Simulation summary

m-hafnium oxide, complex of a fluorine atom occupying an oxygen lattice site and a barium atom occupying a hafnium lattice site (FO–BaHf), lowest formation energy configuration for each q; HSE06 (remark: its two charges lie on unlike sites or axes; it may have changed its form; not checked against measurements); defect level E(-1/-3) − Ev, (001) biaxial strain of -2%: 5.684 eV